Calculated properties

Within DFT-r2SCAN, orthorhombic TiTaMn (Imma) is found to have an interband ε2 at 3 eV of 20 and an interband ε2 at 5 eV of 12. tetragonal Zr4Pt (I4/m) was studied in DFT-r2SCAN, where its interband ε2 at 3 eV equals 13 and its interband ε2 at 5 eV equals 11. Within r2SCAN+rVV10, monoclinic Ba2CuAs2 (C2/m) is found to have an interband ε2 at 0.5 eV of 0.25, an interband ε2 at 0.75 eV of 0.69, an interband ε2 at 1 eV of 1.7, an interband ε2 at 1.25 eV of 4.1, an interband ε2 at 1.5 eV of 7.4 and an interband ε2 at 2 eV of 12. Within DFT-r2SCAN, Rh4Cu2B3 (Amm2) is found to have an interband ε2 at 0.5 eV of 45, an interband ε2 at 0.75 eV of 33, an interband ε2 at 1 eV of 22, an interband ε2 at 1.25 eV of 24, an interband ε2 at 1.5 eV of 23 and an interband ε2 at 2 eV of 20. Within DFT-r2SCAN, orthorhombic YMo3B7 (Pnma) is found to have an interband ε2 at 3 eV of 17 and an interband ε2 at 5 eV of 12. Within DFT-r2SCAN, SrAlGe (P63/mmc) is found to have an interband ε2 at 0.5 eV of 13, an interband ε2 at 0.75 eV of 23, an interband ε2 at 1 eV of 9.8, an interband ε2 at 1.25 eV of 6.8, an interband ε2 at 1.5 eV of 5.6 and an interband ε2 at 2 eV of 10. Within DFT-r2SCAN, hexagonal TiV2 (P63/mmc) is found to have an interband ε2 at 0.5 eV of 100, an interband ε2 at 0.75 eV of 63, an interband ε2 at 1 eV of 51, an interband ε2 at 1.25 eV of 41, an interband ε2 at 1.5 eV of 39 and an interband ε2 at 2 eV of 31. Cs2YZn3F12 (R-3m) was studied in DFT-r2SCAN, where its interband ε2 at 3 eV equals 0.10 and its interband ε2 at 5 eV equals 0.02. tetragonal Sc5Ru4Au (P4/mmm) was studied in DFT-r2SCAN, where its interband ε2 at 3 eV equals 14 and its interband ε2 at 5 eV equals 12. Within DFT-r2SCAN, rhombohedral LaNiRhGa (R3m) is found to have an interband ε2 at 0.5 eV of 73, an interband ε2 at 0.75 eV of 53, an interband ε2 at 1 eV of 29, an interband ε2 at 1.25 eV of 22, an interband ε2 at 1.5 eV of 21 and an interband ε2 at 2 eV of 23. tetragonal Ca2Pt4AlSi3 (P-4m2) was studied in DFT-r2SCAN, where its interband ε2 at 0.5 eV equals 81, its interband ε2 at 0.75 eV equals 66, its interband ε2 at 1 eV equals 44, its interband ε2 at 1.25 eV equals 26, its interband ε2 at 1.5 eV equals 18 and its interband ε2 at 2 eV equals 11. Within DFT-r2SCAN, hexagonal ThAl3 (P63/mmc) is found to have an interband ε2 at 3 eV of 15 and an interband ε2 at 5 eV of 8.9.